DFT results

Task: estimate the CCSD(T) with measured sublimation enthalpies result for Ir(CH₂CHCH₂)₃(g) + 9 O₂(g) → Ir(s) + 9 CO₂(g) + (15/2) H₂(g).
Answer: reaction enthalpy at 298 K -39.22 eV

Task: estimate the CCSD(T) with measured sublimation enthalpies and rev-vdW-DF2's formation energy of the solid result for the reaction Ni(tmeda)Cl2(g) + 5/2 SiH3CH3(g) → NiSi2(s) + tmeda(g) + 1/2 SiCl4(g) + 5/2 H2(g) + 5/2 CH4(g) (tmeda: tetramethylethylenediamine).
Answer: reaction enthalpy at 298 K -2.19 eV

Q: What does ωB97M(2) with measured sublimation enthalpies give for the reaction Ru(C2H5)Cp(CO)2(g) + 2 CH3OH(g) → Ru(s) + 7/2 C2H4(g) + 2 HCHO(g) + 2 CO(g) (remark: the same calculation in ωB97M-V missed its lab check)?
A: The reaction enthalpy at 298 K is 4.27 eV.

Task: estimate the CCSD(T) with measured sublimation enthalpies and rev-vdW-DF2's formation energy of the solid result for the reaction 3 Ir(acac)(CO)2(g) + SiHCl3(g) + H2(g) → Ir3Si(s) + 3 CH3C(O)CHCCH2(g) + 3/2 CO2(g) + 9/2 CO(g) + 3 HCl(g) + 3/2 H2O(g) (acac: acetylacetonate).
Answer: reaction enthalpy at 298 K 7.52 eV

Q: What does CCSD(T) with measured sublimation enthalpies and rev-vdW-DF2's formation energy of the solid give for the reaction TiBr₄(g) + 2 Si₂H₆(g) → TiSi₂(s) + 2 SiBr₂(g) + 6 H₂(g), per TiBr₄ consumed?
A: The reaction enthalpy at 298 K is 1.76 eV.

Task: estimate the ωB97M-V with measured sublimation enthalpies result for the reaction MoOCl4(g) + 1/2 (CH3)3CNH2(g) → Mo(s) + 1/2 CH3CN(g) + CO(g) + 4 HCl(g) (remark: this method missed its lab check).
Answer: reaction enthalpy at 298 K 1.23 eV

Task: estimate the CCSD(T) with measured sublimation enthalpies and rev-vdW-DF2's formation energy of the solid result for the reaction Rh(C2H4)2Cp(g) + AlI3(g) + 1/2 H2(g) → RhAl(s) + CpH(g) + 2 C2H4(g) + 3/2 I2(g).
Answer: reaction enthalpy at 298 K 1.21 eV

Task: estimate the ωB97M-V with measured sublimation enthalpies result for the reaction Rh(EtCp)(cod)(g) + 9/4 CH3CH2OH(g) → Rh(s) + 9/4 CH2CO(g) + 15/2 C2H4(g) (cod: 1,5-cyclooctadiene) (remark: this method missed its lab check).
Answer: reaction enthalpy at 298 K 6.50 eV

Q: What does ωB97M(2) with measured sublimation enthalpies give for the reaction Co(acac)2(g) + H2(g) → Co(s) + 2 CH3CCH(g) + C2H4(g) + 2 CO(g) + 2 H2O(g) (acac: acetylacetonate) (remark: the same calculation in ωB97M-V missed its lab check)?
A: The reaction enthalpy at 298 K is 5.17 eV.

Q: What does ωB97M(2) with measured sublimation enthalpies and rev-vdW-DF2's formation energy of the solid give for the reaction 9 Cu(P(CH3)3)Cp(g) + 13 Al(CH3)3(g) → Cu9Al4(s) + 9 AlCp(g) + 9 P(CH3)3(g) + 39 CH3(g) (remark: the same calculation in ωB97M-V missed its lab check)?
A: The reaction enthalpy at 298 K is 73.70 eV.

Task: estimate the ωB97M(2) with measured sublimation enthalpies and rev-vdW-DF2's formation energy of the solid result for the reaction Co(acac)2(g) + 3 AlH(CH3)2(g) → CoAl(s) + 2 AlH2(CH3)(g) + 2 CH2CCHCCH(g) + 4 CO(g) + 17/2 H2(g) (acac: acetylacetonate) (remark: the same calculation in ωB97M-V missed its lab check).
Answer: reaction enthalpy at 298 K 12.93 eV

Task: estimate the ωB97M-V with measured sublimation enthalpies and rev-vdW-DF2's formation energy of the solid result for the reaction Ni(Me-amd)2(g) + 3 SiH2I2(g) → NiSi(s) + 2 CH3NC(CH3)NCH2(g) + 2 SiHI3(g) + 3 H2(g) (Me-amd: N,N'-dimethylacetamidinate) (remark: this method missed its lab check).
Answer: reaction enthalpy at 298 K 0.22 eV

Q: What does ωB97M(2) with measured sublimation enthalpies and rev-vdW-DF2's formation energy of the solid give for the reaction Sc(Me-amd)Cp2(g) + Al(N(CH3)2)3(g) → ScAl(s) + 3 CH3NCH2(g) + 6 C2H2(g) + 2 HCN(g) + 4 H2(g) (Me-amd: N,N'-dimethylacetamidinate) (remark: the same calculation in ωB97M-V missed its lab check)?
A: The reaction enthalpy at 298 K is 22.14 eV.

Q: What does CCSD(T) with measured sublimation enthalpies and rev-vdW-DF2's formation energy of the solid give for the reaction 8 Al(CH3CH(CH2)CH3)3(g) + RuCl2(CO)3(g) → RuAl6(s) + 2 AlCl(g) + 12 CH3CH(CH3)CH3(g) + 12 CH3C(CH2)CH3(g) + 3 CO(g)?
A: The reaction enthalpy at 298 K is -0.23 eV.

Q: What does CCSD(T) with measured sublimation enthalpies and rev-vdW-DF2's formation energy of the solid give for the net ALD reaction TaF₅(g) + 13/4 SiH₃N(CH₃)₂(g) → TaSi₂(s) + 13/2 H₂(g) + 13/4 CH₃NCH₂(g) + 5/4 SiF₄(g)?
A: The reaction enthalpy at 298 K is 0.74 eV.

Task: estimate the ωB97M-V with measured sublimation enthalpies and rev-vdW-DF2's formation energy of the solid result for the reaction TiCl4(g) + 52/9 [Al(CH3)2Cl]2(g) + 13/2 H2(g) → Al3Ti(s) + 13/9 Al(CH3)3(g) + 52/9 Al(CH3)Cl2(g) + 4/3 AlCl3(g) + 13 CH4(g) (remark: this method missed its lab check).
Answer: reaction enthalpy at 298 K -0.50 eV

Q: What does ωB97M-V with measured sublimation enthalpies and rev-vdW-DF2's formation energy of the solid give for the net deposition reaction MoCl₄ (g) + 4 SiH₃N(CH₃)₂ (g) -> MoSi₂ (s) + 4 HN(CH₃)₂ (g) + 2 SiCl₂ (g) + 4 H₂ (g) (remark: this method missed its lab check)?
A: The reaction enthalpy at 298 K is -1.22 eV.